DFT results

| Formula | System | Functional | Remark | Result |
|---|---|---|---|---|
| a-CaMgSi₂O₆ | reaction Si-O + NH3 → Si-NH2 + H-O of one molecule with one Si-O bond, at one 1.7 Å bond picked for a low transition state, with the attacked Si bonded to 5 O, and the leaving O to 2 Si at an angle of 126° to the bond | PBE0-D3(BJ) on r²SCAN+rVV10 geometries | a learned potential made the glass | computed gap of the cell at Γ (before the molecule comes) 6.59 eV; computed gap of the cell at Γ (with the molecule beside it, before it reacts) 6.65 eV; computed gap of the cell at Γ (at the transition state) 6.46 eV; computed gap of the cell at Γ (in the product) 6.74 eV |
| FSG dielectric (SiOF) with [F] = 7 at.% (Si₃₆F₈O₆₈) | reaction Si-F + H2S → Si-SH + HF of one molecule with one Si-F bond, at one 1.58 Å bond picked for a low transition state and for a low product, with the attacked Si bonded to 1 F and 3 O, and the leaving F to 1 Si | PBE0-D3(BJ) on r²SCAN+rVV10 geometries | the glass is a bond-switching model | computed gap of the cell at Γ (before the molecule comes) 8.45 eV; computed gap of the cell at Γ (with the molecule beside it, before it reacts) 6.02 eV; computed gap of the cell at Γ (at the transition state) 8.14 eV; computed gap of the cell at Γ (in the product) 6.75 eV |
| Si₄₂C₁₀O₆₄ model of amorphous silicon oxycarbide containing 9 at.% carbon and no hydrogen | reaction Si-C + HBr → Si-Br + H-C of one molecule with one Si-C bond, at one 1.97 Å bond picked for a low product, with the attacked Si bonded to 3 O and 1 C, and the leaving C to 4 Si at angles of 100°, 110° and 111° to the bond | PBE0-D3(BJ) on r²SCAN+rVV10 geometries | the glass is a bond-switching model; the highest of 2 saddles; a higher saddle may lie on the way | computed gap of the cell at Γ (at the transition state) 5.53 eV |
| Si-rich a-SiN:H with 13 at.% H (Si₅₂N₅₆H₁₆ model) | reaction Si-Si + NH3 → Si-NH2 + H-Si of one molecule with one Si-Si bond, at one 2.37 Å bond picked as typical, with the attacked Si bonded to 2 N and 2 Si, and the leaving Si to 1 H, 2 N and 1 Si at angles of 100°, 114° and 119° to the bond | r²SCAN+rVV10 | the glass is a bond-switching model; the highest of 2 saddles; a higher saddle may lie on the way | computed gap of the cell at Γ (at the transition state) 2.52 eV |
| borophosphosilicate glass (BPSG) with 3 B and 2 P atoms per 14 Si atoms (Si₂₈B₆P₄O₇₅ cell) | reaction P-O + H2S → P-SH + H-O of one molecule with one P-O bond, at one 1.58 Å bond picked for a low transition state, with the attacked P bonded to 4 O, and the leaving O to 1 P and 1 Si at an angle of 131° to the bond | PBE0-D3(BJ) on r²SCAN+rVV10 geometries | the glass is a bond-switching model; the highest of 2 saddles; a higher saddle may lie on the way | computed gap of the cell at Γ (at the transition state) 6.86 eV |
| a-As₂Se₃ | reaction As-Se + H2 → As-H + H-Se of one molecule with one As-Se bond, at one 2.42 Å bond picked as typical, with the attacked As bonded to 3 Se, and the leaving Se to 2 As at an angle of 91° to the bond | PBE0-D3(BJ) on r²SCAN+rVV10 geometries | a learned potential made the glass | computed gap of the cell at Γ (before the molecule comes) 2.72 eV; computed gap of the cell at Γ (with the molecule beside it, before it reacts) 2.71 eV |
| a-GeSe | reaction Ge-Ge + HCl → Ge-Cl + H-Ge of one molecule with one Ge-Ge bond, at one 2.47 Å bond picked as typical, with the attacked Ge bonded to 2 Se and 2 Ge, and the leaving Ge to 2 Se and 2 Ge at angles of 91°, 102° and 151° to the bond | PBE0-D3(BJ) on r²SCAN+rVV10 geometries | a learned potential made the glass; the highest of 2 saddles; a higher saddle may lie on the way | computed gap of the cell at Γ (at the transition state) 1.96 eV |
| a-InGaZnO₄ | reaction Zn-O + HBr → Zn-Br + H-O of one molecule with one Zn-O bond, at one 1.97 Å bond picked for a low product, with the attacked Zn bonded to 4 O, and the leaving O to 2 Zn and 2 In at angles of 84°, 113° and 166° to the bond | PBE0-D3(BJ) on r²SCAN+rVV10 geometries | a learned potential made the glass; the molecule falls apart with no barrier; the attacked bond doesn't fully break | computed gap of the cell at Γ (in the product) 3.12 eV |
| a-In₂O₃ | reaction In-O + HBr → In-Br + H-O of one molecule with one In-O bond, at one 2.19 Å bond picked as typical, with the attacked In bonded to 6 O, and the leaving O to 4 In at angles of 97°, 98° and 99° to the bond | PBE0-D3(BJ) on r²SCAN+rVV10 geometries | a learned potential made the glass | computed gap of the cell at Γ (before the molecule comes) 2.79 eV |
| a-HfSiO₄ | reaction Si-O + CH3OH → Si-OCH3 + H-O of one molecule with one Si-O bond, at one 1.62 Å bond picked for a low transition state, with the attacked Si bonded to 4 O, and the leaving O to 1 Si and 2 Hf at angles of 93° and 171° to the bond | PBE0-D3(BJ) on r²SCAN+rVV10 geometries | a learned potential made the glass | computed gap of the cell at Γ (before the molecule comes) 6.72 eV; computed gap of the cell at Γ (with the molecule beside it, before it reacts) 6.86 eV |